Simulation summary

Sb₂Si₃O₉ in P6₃/m, no. 176 was studied in DD-r2SCANH with spin-orbit coupling, where its DD-r²SCANH direct–fundamental gap difference E_g,dir − E_g equals 0.26 eV.

Within DD-r2SCANH with spin-orbit coupling, ilmenite-type TlSbO₃ is found to have a DD-r²SCANH direct–fundamental gap difference E_g,dir − E_g of 0.25 eV.

Within DD-r2SCANH with spin-orbit coupling, CsLi₂PSe₄ in I-42m, no. 121 is found to have a DD-r²SCANH direct–fundamental gap difference E_g,dir − E_g of 0.01 eV.

CdGeAsP in I212121 was studied in DD-r2SCANH with spin-orbit coupling, where its DD-r²SCANH direct–fundamental gap difference E_g,dir − E_g equals 0.00 eV.

WO₃ in P2₁/c, no. 14 was studied in DD-r2SCANH with spin-orbit coupling, where its DD-r²SCANH direct–fundamental gap difference E_g,dir − E_g equals 0.00 eV.

RbInTe₂ in I4/mcm, no. 140 was studied in DD-r2SCANH with spin-orbit coupling, where its DD-r²SCANH direct–fundamental gap difference E_g,dir − E_g equals 0.55 eV.

CaY₂BeO₅ in Pnma, no. 62 was studied in DD-r2SCANH with spin-orbit coupling, where its DD-r²SCANH direct–fundamental gap difference E_g,dir − E_g equals 0.00 eV.

Mg2CdSe3 in Cc was studied in DD-r2SCANH with spin-orbit coupling, where its DD-r²SCANH direct–fundamental gap difference E_g,dir − E_g equals 0.00 eV.

Ca₂CdSe₃ in C2/c, no. 15 was studied in DD-r2SCANH with spin-orbit coupling, where its DD-r²SCANH direct–fundamental gap difference E_g,dir − E_g equals 0.00 eV.

Within DD-r2SCANH with spin-orbit coupling, HeLu₂Hf₂O₇ in Fd-3m, no. 227 is found to have a DD-r²SCANH direct–fundamental gap difference E_g,dir − E_g of 0.00 eV.

Within DD-r2SCANH with spin-orbit coupling, HgZn₄S₅ in I-4, no. 82 is found to have a DD-r²SCANH direct–fundamental gap difference E_g,dir − E_g of 0.00 eV.

Within DD-r2SCANH with spin-orbit coupling, MgZn₄S₅ in Cmc2₁, no. 36 is found to have a DD-r²SCANH direct–fundamental gap difference E_g,dir − E_g of 0.00 eV.

InGa2N3 in P63mc was studied in DD-r2SCANH with spin-orbit coupling, where its DD-r²SCANH direct–fundamental gap difference E_g,dir − E_g equals 0.00 eV.

Within DD-r2SCANH with spin-orbit coupling, BaPb₃O₄ in P-3m1, no. 164 is found to have a DD-r²SCANH direct–fundamental gap difference E_g,dir − E_g of 0.30 eV.

CuZn₂InS₄ in Pmn2₁, no. 31 was studied in DD-r2SCANH with spin-orbit coupling, where its DD-r²SCANH direct–fundamental gap difference E_g,dir − E_g equals 0.00 eV.

Within DD-r2SCANH with spin-orbit coupling, BeCdGe₂P₄ in I-4, no. 82 is found to have a DD-r²SCANH direct–fundamental gap difference E_g,dir − E_g of 0.30 eV.

Within DD-r2SCANH with spin-orbit coupling, PbTi₂O₆ in C2/m, no. 12 is found to have a DD-r²SCANH direct–fundamental gap difference E_g,dir − E_g of 0.27 eV.

Within DD-r2SCANH with spin-orbit coupling, Mg2Cd2TeSe3 in C2 is found to have a DD-r²SCANH direct–fundamental gap difference E_g,dir − E_g of 0.00 eV.

monoclinic LaTaO4 in P21/c was studied in DD-r2SCANH with spin-orbit coupling, where its DD-r²SCANH direct–fundamental gap difference E_g,dir − E_g equals 0.11 eV.

kesterite Cu₂ZnSnS₄ was studied in DD-r2SCANH with spin-orbit coupling, where its DD-r²SCANH direct–fundamental gap difference E_g,dir − E_g equals 0.00 eV.

zabuyelite (Li2CO3) in C2/c was studied in DD-r2SCANH, where its DD-r²SCANH direct–fundamental gap difference E_g,dir − E_g equals 0.13 eV.

Within DD-r2SCANH with spin-orbit coupling, Zn4SeS3 in R3m is found to have a DD-r²SCANH direct–fundamental gap difference E_g,dir − E_g of 0.00 eV.

AgMg2GaS4 in Pmn21 was studied in DD-r2SCANH with spin-orbit coupling, where its DD-r²SCANH direct–fundamental gap difference E_g,dir − E_g equals 0.00 eV.

ScIn₃S₆ in I4₁/amd, no. 141 was studied in DD-r2SCANH with spin-orbit coupling, where its DD-r²SCANH direct–fundamental gap difference E_g,dir − E_g equals 0.08 eV.

Within DD-r2SCANH with spin-orbit coupling, CaAl2Si2-type BaMg₂As₂ is found to have a DD-r²SCANH direct–fundamental gap difference E_g,dir − E_g of 0.55 eV.

Within DD-r2SCANH with spin-orbit coupling, monoclinic AlNbO₄ in C2/m, no. 12 is found to have a DD-r²SCANH direct–fundamental gap difference E_g,dir − E_g of 0.25 eV.

BiTeO₄ in Cc, no. 9 was studied in DD-r2SCANH with spin-orbit coupling, where its DD-r²SCANH direct–fundamental gap difference E_g,dir − E_g equals 0.13 eV.

Within DD-r2SCANH with spin-orbit coupling, Hg₃SbO₄(BO₃) in Pna2₁, no. 33 is found to have a DD-r²SCANH direct–fundamental gap difference E_g,dir − E_g of 0.06 eV.

Within DD-r2SCANH with spin-orbit coupling, Be2SnGeAs4 in I-4 is found to have a DD-r²SCANH direct–fundamental gap difference E_g,dir − E_g of 0.30 eV.

Within DD-r2SCANH with spin-orbit coupling, Mg₂CdTeSe₂ in Cmc2₁, no. 36 is found to have a DD-r²SCANH direct–fundamental gap difference E_g,dir − E_g of 0.00 eV.

Within DD-r2SCANH, LiNO₂·H₂O in P2₁/c, no. 14 is found to have a DD-r²SCANH direct–fundamental gap difference E_g,dir − E_g of 0.03 eV.

BaAl₂O(BO₃)₂ in R32, no. 155 was studied in DD-r2SCANH with spin-orbit coupling, where its DD-r²SCANH direct–fundamental gap difference E_g,dir − E_g equals 0.03 eV.